DFT results

At the r2SCAN level, ScTi3S6 (space group P-1) shows an average atomic basin volume of scandium from Bader analysis of 10.2 Å^3, an average atomic basin volume of titanium from Bader analysis of 9.4 Å^3 and an average atomic basin volume of sulfur from Bader analysis of 25.6 Å^3.
At the r2SCAN level, LuRh3B (space group Pm-3m) shows a density of states at the Fermi level of 0.62 per eV per atom.
At the r2SCAN level, HfPdAl (space group P-62m) shows an interband part of Im ε(ω) at a photon energy of 0.5 eV of 9.0, an interband part of Im ε(ω) at a photon energy of 0.75 eV of 32, an interband part of Im ε(ω) at a photon energy of 1 eV of 35, an interband part of Im ε(ω) at a photon energy of 1.25 eV of 30, an interband part of Im ε(ω) at a photon energy of 1.5 eV of 29 and an interband part of Im ε(ω) at a photon energy of 2 eV of 27.
According to r2SCAN+U shifted to the HSE06 gap, LiFe(SO4)2 (space group P2_1) has a RI at 589 nm (16° from the c axis) of 1.81, a 589 nm refractive index along an indicatrix axis inclined at 22° to a of 1.82 and a refractive index along the b axis at 589 nm of 1.82.
According to r2SCAN+rVV10, C4H12Cl2CuN20 (space group P4nc) has an E_form of -0.06 eV/atom.
According to r2SCAN, BaSr2RhIn (space group P4/mmm) has an elastic stiffness C11 of 64.1 GPa, an elastic stiffness C12 of 9.1 GPa, an elastic stiffness C13 of 12.2 GPa, an elastic stiffness C33 of 80.3 GPa, an elastic stiffness C44 of 10.6 GPa and an elastic stiffness C66 of 11.2 GPa.
At the HSE06 level, CsMo3Br3Cl4 (space group P-31c) shows a computed band-gap energy of 3.86 eV.
At the r2SCAN level, Ti2NiB2 (space group Cmmm) shows a V/N of 10.5 A^3/atom.
At the r2SCAN level, HfRh4Si2 (space group Pnma) shows an E_form of -0.99 eV/atom.
At the r2SCAN level, Sr5(BO3)3F (space group Pnma) shows an elastic stiffness C44 of 26.2 GPa, an elastic stiffness C55 of 31.6 GPa and an elastic stiffness C66 of 31.3 GPa.
At the r2SCAN level, Na2PdP (space group Cmcm) shows a mean net atomic charge of Na from Bader analysis of 0.81 e, a mean net atomic charge of Pd from Bader analysis of -0.53 e and a mean net atomic charge of P from Bader analysis of -1.09 e.
At the r2SCAN level, Ca2RuIrSi2 (space group P-4m2) shows a first-neighbor distance r(Ir–Si) of 2.41 Å, a first-neighbor distance r(Ru–Si) of 2.41 Å and a first-neighbor distance r(Ca–Ru) of 3.04 Å.
At the r2SCAN+U+rVV10 shifted to the HSE06 gap level, VOBrCl (space group C2) shows a refractive index at 589 nm for light polarized almost perpendicular to the bc plane of 2.23, a RI at 589 nm (3° from the c axis) of 2.40 and a refractive index along the b axis at 589 nm of 2.45.
At the r2SCAN shifted to the HSE06 gap + SOC level, NaNpO4 (space group Cmmm) shows a n (E ∥ a, λ = 589 nm) of 2.13, a refractive index along the b axis at 589 nm of 1.94 and a refractive index n in the crystallographic c direction at λ = 589 nm of 2.80.
At the r2SCAN+rVV10 level, C4H7N5O2 (space group P2_1/c) shows an E_hull of 224 meV atom⁻¹, a crystal binding energy relative to isolated atoms of 4.53 eV/atom and a mass density of 1.65 g/cm^3.
According to r2SCAN+rVV10, C24H22CuN4O4 (space group P-1) has a μ_0M_s of 0.023 T.